First-principles data

Task: estimate the r²SCAN+rVV10 result for isolated Rh atom on defective free-standing ML 1H-MoTe₂ (one V_Te, upper Te sublayer) (TS for passing through the sheet).
Answer: sheet distortion energy (E_dist) 2.42 eV

Task: estimate the r²SCAN+rVV10 result for Mo/1H-WSe₂ free-standing monolayer with a four-Se vacancy cluster made of two adjacent empty columns (one Mo atom) (TS for passing through the sheet).
Answer: sheet distortion energy (E_dist) 2.77 eV